When Cd3MgO4(010) [Cm, No. 8] (slab thickness = 5.3 Å) is calculated with PBE, the calculated lowest direct band-gap energy E_dir is 1.230 eV.